When an N dangling bond (backed by two Ga and one Al) with Se in place of the N near the interface of SiO2 on the polar faces of Al0.25Ga0.75N (1.1 Å into the Al0.25Ga0.75N from interface 2, the N face, (000-1), of Al0.25Ga0.75N against SiO2) is calculated with r2SCAN meta-GGA (remark: one site in one model; not checked against measurements), the passivation reaction energy (negative if exothermic) exchanging atoms with trigonal Se and N2 molecules (Fermi level at mid-gap of Al0.25Ga0.75N) is -0.41 eV.